* NbPt2Al3 [P4/mmm]: r2SCAN+SOC E_f -0.77 eV atom⁻¹
* Zn3Cd2MgTe6 [No. 8]: DFT (LDA) (remark: doubtful: it includes the strain energy of another functional's geometry) E_f -0.42 eV atom⁻¹
* Ba3Pt3Al2ZnIn3 [Cm]: DFT (r2SCAN) E_f -0.72 eV atom⁻¹
* AlGa2N2As [No. 8]: hybrid DFT (HSE06) E_f -0.51 eV atom⁻¹
* Co2AuLa [No. 160]: hybrid DFT (HSE06) (remark: doubtful: it relaxed to a cell whose proportions differ from the given one's by over 8%) E_f -0.31 eV atom⁻¹
* NiLa2 [No. 140]: r2SCAN+rVV10 E_f -0.12 eV atom⁻¹
* A15 SnZr3: DFT-PBEsol E_f -0.43 eV atom⁻¹
* ordered Y2As0.5Sb0.5Bi [No. 65]: DFT (LDA) E_f -1.22 eV atom⁻¹
* ScSrAs [No. 129]: WC (remark: doubtful: it relaxed to a cell whose proportions differ from the given one's by over 8%) E_f -1.00 eV atom⁻¹
* CaPdH6 [R-3m]: hybrid DFT (HSE06) E_f -0.25 eV atom⁻¹
* ZnSiN2 [R3m]: DFT (LDA) (remark: doubtful: it includes the strain energy of another functional's geometry) E_f -0.98 eV atom⁻¹
* TiW2S5Te [No. 8]: HSE06+D3(BJ) (remark: doubtful: it includes the strain energy of another functional's geometry) E_f -0.95 eV atom⁻¹
* SrCaSb [No. 139]: DFT-PBEsol E_f -0.82 eV atom⁻¹
* AlIn2P3 [No. 8]: DFT (r2SCAN) E_f -0.09 eV atom⁻¹
* ordered Mg0.5Hg0.5PbP2 [No. 82]: WC (remark: doubtful: it includes the strain energy of another functional's geometry) E_f 0.05 eV atom⁻¹
* Zn2PtSc3 [No. 164]: optB86b-vdW E_f -0.71 eV atom⁻¹
* AgPdRhTa [No. 47]: DFT (LDA) (remark: doubtful: it includes the strain energy of another functional's geometry) E_f -0.14 eV atom⁻¹
* Cu3Sc4 [No. 166]: BEEF-vdW (remark: doubtful: it includes the strain energy of another functional's geometry) E_f -0.12 eV atom⁻¹
* SnLa3N [No. 44]: DFT-PBEsol E_f -0.90 eV atom⁻¹
* Pd3NbMg2 [No. 123]: BEEF-vdW E_f -0.54 eV atom⁻¹
* HfNbAg [P4/nmm]: optB88-vdW E_f -0.08 eV atom⁻¹
* AlLu [No. 221]: vdW-DF-C09 E_f -0.41 eV atom⁻¹
* ordered CuIn0.5Ga0.5O2 [No. 12]: r2SCAN+rVV10 E_f -1.43 eV atom⁻¹
* AgBSe2 [No. 122]: SevenNet-l3i5 (machine-learned potential) E_f -0.07 eV atom⁻¹